First-principles data

Within HSE06, V_Ga decorated with H near the a-SiO2/a-InGaZnO4 interface (d_int = 2.6 Å (in a-InGaZnO4, from interface #1)) (remark: one site in one model; shallow levels aren't counted; includes a wider rearrangement of the stack) is found to have a stable charge state q at EF = EV (amorphous InGaZnO4) of 3 e and a thermodynamically stable charge state for EF at the a-InGaZnO4 CBM of -2 e.
O-deficient site (V_O) with added N close to the a-Al2O3/a-InGaZnO4 interface (d_int = 1.6 Å (in a-InGaZnO4, from interface #2)) was studied in TASK (remark: one site in one model; shallow levels aren't counted; includes a wider rearrangement of the stack), where its stable charge state q at EF = EV (amorphous InGaZnO4) equals 4 e and its thermodynamically stable charge state for EF at the a-InGaZnO4 CBM equals -1 e.